Calculated properties

Ti2Ni7 (No. 69)
functional: r2SCAN meta-GGA
mean density of states in a window of roughly ±0.2 eV centred on EF: 0.938 states/eV per atom

Y3PdIn5 (P-62m), -0.75% uniaxial strain along [1-100]
functional: optPBE-vdW
mean density of states in a window of roughly ±0.2 eV centred on EF: 0.326 states/eV per atom

SbS2H (No. 160)
functional: r2SCAN meta-GGA
mean density of states in a window of roughly ±0.2 eV centred on EF: 0.626 states/eV per atom
average electron speed at the Fermi level: 4.369 10⁵ m/s

Nb2WCo4Ni (No. 47)
functional: rev-vdW-DF2
mean density of states in a window of roughly ±0.2 eV centred on EF: 0.949 states/eV per atom

InAl2C (No. 194), at 6 GPa
functional: GGA-PBEsol
mean density of states in a window of roughly ±0.2 eV centred on EF: 0.133 states/eV per atom

MgZnLa2In2 (No. 71)
functional: HSE06 hybrid DFT
mean density of states in a window of roughly ±0.2 eV centred on EF: 0.771 states/eV per atom
modulus of rigidity (Hill average): 30.17 GPa
aggregate Young's modulus Y (VRH): 74.85 GPa
Hill-averaged Poisson ratio: 0.240
speed of sound (longitudinal, polycrystalline): 3.860 km s⁻¹
transverse elastic wave velocity in the polycrystal: 2.257 km s⁻¹

Ba2CdReO6 (No. 225)
functional: r2SCAN meta-GGA
mean density of states in a window of roughly ±0.2 eV centred on EF: 0.482 states/eV per atom
spin polarization near the Fermi level: 99.85 %
largest single-site spin moment (m_max): 0.796 μB

ZrAg3S4 (No. 215)
functional: DFT-LDA
mean density of states in a window of roughly ±0.2 eV centred on EF: 0.941 states/eV per atom

Pt3Ag5 (No. 65), +2.25% shear strain between [100] and [010]
functional: r2SCAN meta-GGA
mean density of states in a window of roughly ±0.2 eV centred on EF: 0.414 states/eV per atom
strain energy per atom: 1.435 meV per atom
shear stress: 1.258 GPa

Sc4TaP5 (No. 71)
functional: HSE06 hybrid DFT
mean density of states in a window of roughly ±0.2 eV centred on EF: 0.176 states/eV per atom

HfNb2WC3 (No. 160)
functional: vdW-DF
mean density of states in a window of roughly ±0.2 eV centred on EF: 0.434 states/eV per atom

Sc2AsTe (No. 166), +1% uniaxial strain along [11-20]
functional: BEEF-vdW
mean density of states in a window of roughly ±0.2 eV centred on EF: 0.519 states/eV per atom
average electron speed at the Fermi level: 4.167 10⁵ m/s
strain energy per atom: 0.729 meV per atom
stress along the uniaxial loading direction (positive for tension): 0.983 GPa

TiFePtNi (No. 99)
functional: WC
mean density of states in a window of roughly ±0.2 eV centred on EF: 0.852 states/eV per atom
average electron speed at the Fermi level: 2.885 10⁵ m/s
spin polarization near the Fermi level: -65.43 %
largest single-site spin moment (m_max): 2.739 μB

TaMo7 (No. 123)
functional: r2SCAN meta-GGA
mean density of states in a window of roughly ±0.2 eV centred on EF: 0.486 states/eV per atom

Sc3CoIn (P63/mmc), -0.8% uniaxial strain along [1-100]
functional: GGA-PBEsol
mean density of states in a window of roughly ±0.2 eV centred on EF: 0.946 states/eV per atom
strain energy per atom: 0.391 meV per atom
stress along the uniaxial loading direction (positive for tension): -0.684 GPa

Zr5NiZn4 (No. 123), -0.8% biaxial strain in the (001) plane
functional: GGA-PBEsol
remark: doubtful: the average over energy may be far from the value at the Fermi level itself, and can even change the other way
mean density of states in a window of roughly ±0.2 eV centred on EF: 0.727 states/eV per atom

LaZn2SbAs (No. 129)
functional: HSE06 hybrid DFT
mean density of states in a window of roughly ±0.2 eV centred on EF: 0.313 states/eV per atom

CoNiAgCu (No. 25)
functional: HSE06 hybrid DFT
mean density of states in a window of roughly ±0.2 eV centred on EF: 0.278 states/eV per atom
spin polarization near the Fermi level: -24.59 %
largest single-site spin moment (m_max): 2.280 μB

Cr6GaGe (Pm-3)
functional: GGA-PBEsol
mean density of states in a window of roughly ±0.2 eV centred on EF: 0.756 states/eV per atom

Mo4Fe (No. 87)
functional: GGA-PBEsol
mean density of states in a window of roughly ±0.2 eV centred on EF: 0.797 states/eV per atom
spin polarization near the Fermi level: 17.46 %
largest single-site spin moment (m_max): 2.229 μB

Pd2Zn3 (No. 164)
functional: DFT-LDA
mean density of states in a window of roughly ±0.2 eV centred on EF: 0.370 states/eV per atom

Hf3Co2Li3 (No. 189), on the lattice of Hf3Co2Cu3
functional: HSE06 hybrid DFT
mean density of states in a window of roughly ±0.2 eV centred on EF: 0.479 states/eV per atom

Ag4InGa5 (Cm), on the lattice of Pd4InGa5
functional: r2SCAN meta-GGA
mean density of states in a window of roughly ±0.2 eV centred on EF: 0.296 states/eV per atom

YPtAlGe (No. 63), -1.5% biaxial strain in the (001) plane
functional: BEEF-vdW
mean density of states in a window of roughly ±0.2 eV centred on EF: 0.474 states/eV per atom
strain energy per atom: 4.454 meV per atom
mean in-plane stress σ∥ (positive = tensile): -2.443 GPa

TiMoReSe6 (No. 8), -2.4% biaxial strain in the (010) plane
functional: vdW-DF3-opt1
mean density of states in a window of roughly ±0.2 eV centred on EF: 0.255 states/eV per atom

Mo3Ru2Ni (No. 187)
functional: vdW-DF-cx
mean density of states in a window of roughly ±0.2 eV centred on EF: 0.884 states/eV per atom

Sn2ZrSe5Te (No. 156), on the lattice of Sn2TiSe5Te
functional: r2SCAN meta-GGA
mean density of states in a window of roughly ±0.2 eV centred on EF: 0.147 states/eV per atom

AuGa (No. 11), on the lattice of AuAl
functional: r2SCAN meta-GGA
mean density of states in a window of roughly ±0.2 eV centred on EF: 0.227 states/eV per atom
modulus of rigidity (Hill average): 39.60 GPa
aggregate Young's modulus Y (VRH): 107.2 GPa
Hill-averaged Poisson ratio: 0.353
speed of sound (longitudinal, polycrystalline): 3.670 km s⁻¹
transverse elastic wave velocity in the polycrystal: 1.748 km s⁻¹

Cr3Si-type trimolybdenum silicide, +3% biaxial strain in the (001) plane
functional: rMS-RPBEl
mean density of states in a window of roughly ±0.2 eV centred on EF: 0.512 states/eV per atom

Cs2TaBr6 (Fm-3m)
functional: r2SCAN meta-GGA
mean density of states in a window of roughly ±0.2 eV centred on EF: 1.167 states/eV per atom

MnP-type molybdenum monoarsenide
functional: optB88-vdW
mean density of states in a window of roughly ±0.2 eV centred on EF: 0.610 states/eV per atom

Au5Zn3 (No. 123), +1.5% biaxial strain in the (001) plane
functional: DFT-LDA
mean density of states in a window of roughly ±0.2 eV centred on EF: 0.235 states/eV per atom